DFT results

Compound  System  Functional  Remark  Result
MoSi2(001)/Pca2_1-HfO2(001)/MoSi2(001) junction in short circuit with Si termination of both electrodes  8 cation planes thick, tetragonal MoSi2 strained to fit the film, abrupt single-domain model, polarization counted from cubic fluorite, polarized from bottom to top, with one O moved from the film's outermost layer into the electrode at the bottom interface, one per 52 Å², neutral cell, planes counted from the interface that the polarization points away from  r2SCAN+rVV10  not checked against measurements  layer-projected DOS at the Fermi energy, cation layer 7 0.0087 per eV per cation; layer-projected DOS at the Fermi energy, cation layer 8 0.12 per eV per cation
CoSi2(001)/Pca2_1-Hf0.5Zr0.5O2(001)/CoSi2(001) junction in short circuit with Si termination of both electrodes  8 cation planes thick, ordered alloy, fluorite-type CoSi2 strained to fit the film, abrupt single-domain model, polarization counted from cubic fluorite, with 1/2 N added for each outermost cation at its top interface, polarized toward the top interface, planes counted from the interface that the polarization points away from  r2SCAN+rVV10  not checked against measurements; the electrode is strained by up to 5.1%  layer-projected DOS at the Fermi energy, cation layer 7 0.0016 per eV per cation; layer-projected DOS at the Fermi energy, cation layer 8 0.027 per eV per cation
short-circuited Zr(0001)/wurtzite ZnO(0001)/Zr(0001) capacitor  8 cation planes thick, hcp Zr strained to fit the film, single domain, planes counted from the interface that the polarization points away from  r2SCAN+rVV10  not checked against measurements; an interface reacted  layer-projected DOS at the Fermi energy, cation layer 7 0.088 per eV per cation; layer-projected DOS at the Fermi energy, cation layer 8 0.13 per eV per cation
MFM capacitor of tetragonal (P4mm) KNbO3 (001) with its Co-terminated CoAl(001) top and bottom electrodes shorted  16 cation planes, NbO2/KO terminated (bottom/top), CsCl-type CoAl electrodes strained to the film, abrupt monodomain model, P pointing toward the top interface, planes counted from the interface P points away from  r2SCAN+rVV10  not checked against measurements  layer-projected DOS at the Fermi energy, cation layer 7 0.00024 per eV per cation; layer-projected DOS at the Fermi energy, cation layer 8 4.5e-06 per eV per cation; layer-projected DOS at the Fermi energy, cation layer 9 0.00016 per eV per cation; layer-projected DOS at the Fermi energy, cation layer 10 7e-06 per eV per cation; layer-projected DOS at the Fermi energy, cation layer 11 0.00077 per eV per cation; layer-projected DOS at the Fermi energy, cation layer 12 4.7e-05 per eV per cation